DFT results

(100) MnP-type cobalt monophosphide surface, thickness t = 7.5 Å; LDA (remark: doubtful: it includes the strain energy of another functional's geometry); surface formation energy: 2.76 J/m^2
cassiterite (tin(IV) oxide), (110)-oriented surface, thickness t = 6.7 Å; PBEsol; surface formation energy: 1.04 J/m^2
zinc-blende indium monobismuthide; RPBE (remark: doubtful); density of electronic states g(E) within roughly 0.2 eV on either side of the Fermi level: 0.101 states/eV per atom
SnPbS2 [P4/mmm]; r²SCAN; volume per atom: 25.7 Å3/atom
In5AlN6 [P3m1], C substituting for N (site 6 of 6), 1 in 18; SevenNet-0 (machine-learned potential); substitutional energy: 2.43 eV
PbSnO2 [P4mm], 2D sheet, 3-layer slab; PBE0@PBE (remark: doubtful); E_vac − E_VBM: 6.32 eV
AlB2-type manganese diboride, neutral B vacancy (V_B), supercell of 24 atoms, under boron-rich conditions; PBE; formation energy: 0.74 eV
Al4P2AsSb [R3m], (11-20) surface, 4.0 Å film; revPBE+D3(BJ); electron affinity (EA): 3.62 eV
ordered Mg0.75Cd0.25O [Pm-3m], neutral Mg vacancy (V_Mg), 32-atom simulation cell, with respect to the elemental phases; PBEsol; formation energy: 5.66 eV
Li2MgMn3O8 [R-3m], neutral antisite Li on the Mn sublattice (Li_Mn), 28-atom simulation cell; PBE; total magnetic moment per cell: 12 μB; largest single-site spin moment (m_max): 2.438 μB
(11-20) PdTeSe surface [P3m1], thickness t = 3.9 Å; r²SCAN; mean distance to the closest neighbouring atom: 2.511 Å; geometric slab thickness excluding atomic radii: 2.534 Å; min. internuclear distance: 2.503 Å
Pt2AgCu3 [Amm2]; PET-OMAD-S (machine-learned potential) (remark: without LO-TO splitting); maximum zone-center phonon frequency (no LO-TO splitting): 213 cm⁻¹
Ga3Nb3N8 [Pm], Sn-for-Ga substitution (Sn_Ga) (site 2 of 3), sublattice concentration 1/6; PW91 (remark: doubtful); total magnetic moment per cell: 0.376 μB; largest single-site spin moment (m_max): 0.114 μB
ordered In0.4Ga0.4Al0.2P [Cm]; r²SCAN; lattice parameter along the a axis: 13.18 Å; cell length b: 3.980 Å; length of lattice vector c: 9.772 Å; density: 4.090 g/cm^3; mean distance to the closest neighbouring atom: 2.401 Å; β (conventional cell): 119.2 deg
HfMo2S6, 2D sheet; PBEsol; density of electronic states g(E) within roughly 0.4 eV on either side of the Fermi level: 0.448 states/eV per atom; max. Γ phonon freq. (computed cell): 400.3 cm⁻¹
CoFe [P-6m2], (11-20) surface, 4.8 Å film; PBE; density of electronic states g(E) within roughly 0.2 eV on either side of the Fermi level: 1.109 states/eV per atom; spin polarisation near the Fermi level: -66.25 %
CaFe2PAs [I4mm]; MACE-MPA-0 (machine-learned potential); formation energy from the elements: -0.69 eV per atom
lanthanum iron oxide [R-3c], Cd-for-La substitution (Cd_La), 25% Cd doping; PBEsol; density of electronic states g(E) within roughly 0.4 eV on either side of the Fermi level: 0.489 states/eV per atom; spin polarisation near the Fermi level: -57.72 %; total magnetic moment per cell: 11.89 μB; largest single-site spin moment (m_max): 2.680 μB
ordered Ge1.5Si1.5N4 [Pm], C-for-N substitution (C_N) (site 1 of 8), sublattice concentration 1/16; PBE; lattice parameter along the a axis: 7.932 Å; cell length b: 3.011 Å; length of lattice vector c: 7.965 Å; average bond length at the dopant site (3 nearest neighbors): 1.853 Å; ΔV/V (per-atom volumes): 1.378 %
ordered Hg0.5Zn0.5Se [P3m1]; PBEsol; lattice parameter along the a axis: 4.145 Å; length of lattice vector c: 6.878 Å; density: 6.880 g/cm^3; mean distance to the closest neighbouring atom: 2.503 Å; average distance between Se and its 4 nearest neighbours: 2.556 Å
(11-20) PdPtTe2 surface [P-3m1], thickness t = 6.3 Å; PBEsol; surface formation energy: 0.58 J/m^2
(010) SnGeSi surface [Cm], 6.3 Å thick hydrogen-passivated film; HSE06; theoretical smallest direct gap: 2.117 eV
carbon [Fmmm], 2D sheet, 3-layer slab; HSE06 (remark: doubtful); electron work function: 4.34 eV [expt.: C (graphene): work function 4.5 eV (monolayer, undoped)]
(010) PtPd2Ni3Si3 surface [Amm2], thickness t = 10.6 Å; PBEsol; theoretical band gap: 0.00 eV